Computed values

- H2O2-induced oxidation in water of the Ga–As linkage in a Ga(OH)2(H2O)–AsH2 cluster representing GaAs, 4 additional explicit water molecules, 1 M etchant, stepwise oxidation: B3LYP-D4/C-PCM (remark: this method missed its lab check; the metal has fewer neighbors than in many solids, so may react far more easily than its film; the metal may hold too few waters; ωB97M-V's barriers on metals are below measured ones) Gibbs free energy rise ΔG (25 °C, between the two barrier-defining points of ωB97M-V) 80.6 kJ mol⁻¹
- aqueous cleavage of the B-O bond of [B(OH)F2-OSiH3]⁻ (a cluster model of borosilicate glass) by H3PO4, microsolvated by 3 additional H2O, c(etchant) = 1 mol/L, dissociative path: B3LYP-D4/C-PCM (remark: this method missed its lab check; rough, as its top isn't a saddle) Gibbs free energy rise ΔG (25 °C, between the two barrier-defining points of ωB97M-V) 50.5 kJ mol⁻¹
- Ge–H bond oxidation in GeH(GeH3)2-H (germanium cluster model) by aqueous H2SO5, one-step oxidation mechanism, with 3 additional explicit waters, etchant as a preformed complex at 1 M: B3LYP-D4/C-PCM (remark: this method missed its lab check; B3LYP-D4 and ωB97M-V disagree, so the saddle may be misplaced; ωB97M-V's barriers for Ge and SiGe are far above those from measured etch rates) Gibbs free energy rise ΔG (25 °C, between the two barrier-defining points of ωB97M-V) 85.0 kJ mol⁻¹
- the aqueous oxidation of the Si-Si bond of SiH3-SiH3 (a cluster model of silicon) by H2O2 with NH3, 3 further explicit waters, etchant at 1 mol/L, its parts already together, multistep oxidation: B3LYP-D4/C-PCM (remark: this method missed its lab check) Gibbs free energy rise ΔG (25 °C, between the two barrier-defining points of ωB97M-V) 83.3 kJ mol⁻¹
- the aqueous cleavage of the Si-Si bond of SiH2-Si on an edge of a ten-atom cage cut from silicon and capped with H, as on a (100) face (a cluster model of silicon) by F⁻, 3 further explicit waters, etchant at 1 mol/L, direct path with no adduct: B3LYP-D4/C-PCM (remark: this method missed its lab check) Gibbs free energy rise ΔG (25 °C, between the two barrier-defining points of ωB97M-V) 121.1 kJ mol⁻¹
- aqueous oxidation of the Si-H bond of Si(NH2)3-H (a cluster model of hydrogen-rich nitride or polysilazane) by peracetic acid, 3 additional explicit water molecules, 1 M etchant, stepwise oxidation: B3LYP-D4/C-PCM (remark: this method missed its lab check; probably overstates the barrier, as another protonated group would leave first) Gibbs free energy rise ΔG (25 °C, between the two barrier-defining points of ωB97M-V) 30.7 kJ mol⁻¹
- aqueous Ga-P scission with HF as the etching species (Ga(OH)2(H2O)-PH2 cluster for GaP), no further explicit waters, etchant at 1 mol/L, a path on which the metal first binds the new group: B3LYP-D4/C-PCM (remark: this method missed its lab check; the metal has fewer neighbors than in many solids, so may react far more easily than its film; the metal may hold too few waters; ωB97M-V's barriers on metals are below measured ones) Gibbs free energy rise ΔG (25 °C, between the two barrier-defining points of ωB97M-V) 70.7 kJ mol⁻¹
- cleavage of the Ge–H bond in the GeH(SiH3)F–H cluster model of SiGe by OH⁻ in aqueous solution, associative pathway, 3 additional explicit waters, etchant concentration 1 mol/L: B3LYP-D4/C-PCM (remark: this method missed its lab check; ωB97M-V's barriers for Ge and SiGe are far above those from measured etch rates) Gibbs free energy rise ΔG (25 °C, between the two barrier-defining points of ωB97M-V) 104.8 kJ mol⁻¹
- the aqueous cleavage of the Si-N bond of Si(NH2)3-NHSiH3 (a cluster model of silicon nitride) by water (helped by acetic acid), 3 further explicit waters, etchant at 1 mol/L, associative path: B3LYP-D4/C-PCM (remark: this method missed its lab check; ωB97M-V's Si-N barriers are far below those from measured etch rates) Gibbs free energy rise ΔG (25 °C, between the two barrier-defining points of ωB97M-V) 24.0 kJ mol⁻¹
- the aqueous cleavage of the Si-Si bond of Si(SiH3)2(OH)-SiH3 (a cluster model of silicon) by water, 1 further explicit water, in pure water, direct path with no adduct: B3LYP-D4/C-PCM (remark: this method missed its lab check) Gibbs free energy rise ΔG (25 °C, between the two barrier-defining points of ωB97M-V) 143.5 kJ mol⁻¹
- aqueous cleavage of the Si-N bond of Si(OPO(OH)2)(OH)2-NHSiH3 (a cluster model of nitride in phosphoric acid) by HF with H3O⁺, extra explicit H2O: 3, etchant: 1 mol/L, preassociated, mechanism: associative: B3LYP-D4/C-PCM (remark: this method missed its lab check; ωB97M-V's Si-N barriers are far below those from measured etch rates) Gibbs free energy rise ΔG (25 °C, between the two barrier-defining points of ωB97M-V) 15.8 kJ mol⁻¹
- HF-assisted [B(OH)3-F]⁻ + H2O reaction (B–F bond cleavage, aqueous), microsolvated by 3 additional H2O, c(etchant) = 1 mol/L, dissociative path: B3LYP-D4/C-PCM (remark: this method missed its lab check) Gibbs free energy rise ΔG (25 °C, between the two barrier-defining points of ωB97M-V) 28.9 kJ mol⁻¹
- aqueous Si-O scission with HF as the etching species (Si(OH)3-OSiF3 cluster for SiO2), associative pathway, 3 additional explicit waters, etchant concentration 1 mol/L: B3LYP-D4/C-PCM (remark: this method missed its lab check) Gibbs free energy rise ΔG (25 °C, between the two barrier-defining points of ωB97M-V) 42.8 kJ mol⁻¹
- the aqueous cleavage of the Al-O bond of [Al(OH)3-OSi(OH)3]⁻ (a cluster model of a silicate of Al) by water, 3 further explicit waters, in pure water, hydrolysis: B3LYP-D4/C-PCM (remark: this method missed its lab check; the metal has fewer neighbors than in many solids, so may react far more easily than its film; the metal may hold too few waters; ωB97M-V's barriers on metals are below measured ones; forms with a further bridge, which can be much lower, were left out) Gibbs free energy rise ΔG (25 °C, between the two barrier-defining points of ωB97M-V) 77.5 kJ mol⁻¹
- aqueous cleavage of the Hf-O bond of Hf(OH)3-OTi(OH)3 (a cluster model of doped or mixed HfO2) by H3PO4, 1 M etchant, 3 more waters treated explicitly, bond from the metal to the incoming group forms first: B3LYP-D4/C-PCM (remark: this method missed its lab check; the metal has fewer neighbors than in many solids, so may react far more easily than its film; the metal may hold too few waters; ωB97M-V's barriers on metals are below measured ones; forms with a further bridge, which can be much lower, were left out) Gibbs free energy rise ΔG (25 °C, between the two barrier-defining points of ωB97M-V) 71.4 kJ mol⁻¹
- aqueous oxidation of the Si-C bond of SiF3-CH3 (a cluster model of a low-k organosilicate) by H2O2 with F⁻, nonconcerted oxidation, 3 additional explicit H₂O, 1 M preformed etchant complex: B3LYP-D4/C-PCM (remark: this method missed its lab check) Gibbs free energy rise ΔG (25 °C, between the two barrier-defining points of ωB97M-V) 119.1 kJ mol⁻¹
- reaction of the OH⁻ anion with GeH(OH)2–SiH3 (model compound for SiGe) that cleaves the Ge–Si linkage in water, associative pathway, 3 additional explicit waters, etchant concentration 1 mol/L: B3LYP-D4/C-PCM (remark: this method missed its lab check; ωB97M-V's barriers for Ge and SiGe are far above those from measured etch rates) Gibbs free energy rise ΔG (25 °C, between the two barrier-defining points of ωB97M-V) 100.1 kJ mol⁻¹
- acidic Si-O hydrolysis of Si(OH)3-OAl(OH)2(H2O) (Al silicate cluster) with H3O⁺(aq), associative pathway, 3 additional explicit waters, etchant concentration 1 mol/L: B3LYP-D4/C-PCM (remark: this method missed its lab check; the metal has fewer neighbors than in many solids, so may react far more easily than its film; the metal may hold too few waters; forms with a further bridge, which can be much lower, were left out) Gibbs free energy rise ΔG (25 °C, between the two barrier-defining points of ωB97M-V) 99.7 kJ mol⁻¹
- Hf–N bond scission in Hf(OH)3-NHHf(OH)3 (oxidized Hf nitride surface cluster) by aqueous HF in the presence of H3O⁺, route starting with metal binding of the new group, in 1 M pre-associated etchant with 3 extra explicit solvent waters: B3LYP-D4/C-PCM (remark: this method missed its lab check; rough, as its top isn't a saddle; the metal has fewer neighbors than in many solids, so may react far more easily than its film; the metal may hold too few waters; ωB97M-V's barriers on metals are below measured ones; forms with a further bridge, which can be much lower, were left out) Gibbs free energy rise ΔG (25 °C, between the two barrier-defining points of ωB97M-V) 53.0 kJ mol⁻¹
- Br2-induced oxidation in water of the Ga–P linkage in a GaCl2(H2O)–PH2 cluster representing GaP, 3 additional explicit water molecules, 1 M etchant, stepwise oxidation: B3LYP-D4/C-PCM (remark: this method missed its lab check; the metal has fewer neighbors than in many solids, so may react far more easily than its film; the metal may hold too few waters; ωB97M-V's barriers on metals are below measured ones) Gibbs free energy rise ΔG (25 °C, between the two barrier-defining points of ωB97M-V) 12.6 kJ mol⁻¹
- the aqueous cleavage of the Si-O bond of Si(OH)3-OCH3 (a cluster model of deposited SiO2) by acid hydrolysis with H3O⁺, 3 further explicit waters, etchant at 1 mol/L, associative path: B3LYP-D4/C-PCM (remark: this method missed its lab check; probably too high, as the hydronium must stay beside the bond) Gibbs free energy rise ΔG (25 °C, between the two barrier-defining points of ωB97M-V) 75.1 kJ mol⁻¹
- H3PO4-induced Si–Si bond scission in the silicon model cluster Si(SiH3)F2–SiH3 in the aqueous phase, associative pathway, 3 additional explicit waters, etchant concentration 1 mol/L: B3LYP-D4/C-PCM (remark: this method missed its lab check) Gibbs free energy rise ΔG (25 °C, between the two barrier-defining points of ωB97M-V) 106.1 kJ mol⁻¹
- the aqueous cleavage of the Si-Si bond of Si(SiH3)2(OH)-SiH3 (a cluster model of silicon) by F⁻, 4 further explicit waters, etchant at 1 mol/L, associative path: B3LYP-D4/C-PCM (remark: this method missed its lab check) Gibbs free energy rise ΔG (25 °C, between the two barrier-defining points of ωB97M-V) 82.5 kJ mol⁻¹
- aqueous oxidation of the Si-H bond of Si-H at a corner of a ten-atom cage cut from silicon and capped with H, as on a (111) face (a cluster model of silicon) by H2O2, 3 additional explicit water molecules, 1 M etchant, stepwise oxidation: B3LYP-D4/C-PCM (remark: this method missed its lab check) Gibbs free energy rise ΔG (25 °C, between the two barrier-defining points of ωB97M-V) 143.5 kJ mol⁻¹
- the aqueous cleavage of the Si-H bond of SiH(SiH3)2-H (a cluster model of silicon) by NH2O⁻, 3 further explicit waters, etchant at 1 mol/L, associative path: B3LYP-D4/C-PCM (remark: this method missed its lab check) Gibbs free energy rise ΔG (25 °C, between the two barrier-defining points of ωB97M-V) 80.4 kJ mol⁻¹
- the aqueous cleavage of the Hf-O bond of Hf(OH)3-OHf(OH)3 (a cluster model of HfO2) by two HF, 3 further explicit waters, etchant at 1 mol/L, its parts already together, a path on which the metal first binds the new group: B3LYP-D4/C-PCM (remark: this method missed its lab check; the metal has fewer neighbors than in many solids, so may react far more easily than its film; the metal may hold too few waters; ωB97M-V's barriers on metals are below measured ones; forms with a further bridge, which can be much lower, were left out) Gibbs free energy rise ΔG (25 °C, between the two barrier-defining points of ωB97M-V) 54.1 kJ mol⁻¹
- reaction of the HF2⁻ anion with GeH(GeH3)(SiH3)–SiH3 (model compound for SiGe) that cleaves the Ge–Si linkage in water, adduct-free direct pathway, 1 M etchant, 3 added explicit waters: B3LYP-D4/C-PCM (remark: this method missed its lab check; ωB97M-V's barriers for Ge and SiGe are far above those from measured etch rates) Gibbs free energy rise ΔG (25 °C, between the two barrier-defining points of ωB97M-V) 180.5 kJ mol⁻¹
- Si-H scission by HF (aq., SiH(GeH3)2-H cluster for SiGe), associative pathway, 3 additional explicit waters, etchant concentration 1 mol/L: B3LYP-D4/C-PCM (remark: this method missed its lab check) Gibbs free energy rise ΔG (25 °C, between the two barrier-defining points of ωB97M-V) 98.7 kJ mol⁻¹
- acidic Si–C hydrolysis (cluster: Si(OSiH3)3-CH3, model for: low-k SiCOH, etchant: aq. H3O⁺), adduct-free direct pathway, 1 M etchant, 3 added explicit waters: B3LYP-D4/C-PCM (remark: this method missed its lab check; probably too high, as the hydronium must stay beside the bond) Gibbs free energy rise ΔG (25 °C, between the two barrier-defining points of ωB97M-V) 201.0 kJ mol⁻¹
- reaction Si(OH)3-OGa(OH)2(H2O) + HF (aqueous Si–O cleavage, Ga silicate cluster model), associative pathway, 3 additional explicit waters, etchant concentration 1 mol/L: B3LYP-D4/C-PCM (remark: this method missed its lab check; the metal has fewer neighbors than in many solids, so may react far more easily than its film; the metal may hold too few waters; forms with a further bridge, which can be much lower, were left out) Gibbs free energy rise ΔG (25 °C, between the two barrier-defining points of ωB97M-V) 66.9 kJ mol⁻¹
- hydrolysis of the Si–O bond in the SiO2 cluster model SiF3-OSiH3 by H2O in aqueous solution, 3 additional explicit water molecules, pure water, associative mechanism: B3LYP-D4/C-PCM (remark: this method missed its lab check) Gibbs free energy rise ΔG (25 °C, between the two barrier-defining points of ωB97M-V) 31.4 kJ mol⁻¹
- hydrolysis of Si(CH3)3–NHSiH3 (a cluster mimicking SiCN) at the Si–N bond promoted by H3PO4(aq), adduct-free direct pathway, 1 M etchant, 3 added explicit waters: B3LYP-D4/C-PCM (remark: this method missed its lab check; ωB97M-V's Si-N barriers are far below those from measured etch rates) Gibbs free energy rise ΔG (25 °C, between the two barrier-defining points of ωB97M-V) 55.6 kJ mol⁻¹